r²SCAN predicts that the (1 0 0) surface of vysotskite (palladium sulfide) (terminated by Pd over 2 S, from the bulk band edges) has an electron affinity of 5.93 eV. HSE gives the (0 1 0) surface of barium magnesium fluoride (BaMgF4) (Cmc21) (terminated by F over F and Ba, from the bulk band edges) an electron affinity of 0.58 eV. HSE gives the C10H18O4Sn2 (0 1 -1) surface (P-1) (terminated by H over 2 H (out of 3 H), C, half a plane of H, Sn, HC, H (out of 3 H), C, H, 2 H and H, from the bulk band edges) an electron affinity of 0.90 eV. HSE gives the tetragonal Ruddlesden-Popper Sr3Hf2O7 (1 1 0) surface (I4/mmm) (terminated by half a plane of O over Sr3Hf2O3, from the bulk band edges) an electron affinity of 1.40 eV. HSE gives the α-niobium oxyphosphate (0 0 1) surface (terminated by O (out of NbO) over Nb (out of NbO) and 4 O, from the bulk band edges) an electron affinity of 5.20 eV. r2SCAN+U predicts that the Ca3Cr3(PO4)4 (0 1 0) surface (P-1) (terminated by O over O and Ca, from the bulk band edges) has an electron affinity of 1.74 eV. r2SCAN+U gives the (0 1 0) surface of YNMO (Y2NiMnO6) (P21/c) (terminated by O over O and Y, from the bulk band edges) an electron affinity of 4.22 eV. HSE predicts that the (11-1) surface of Ag2GeTe3 (Cc) (ending in Te over Te and AgGe, from the bulk band edges) has an electron affinity of 4.63 eV.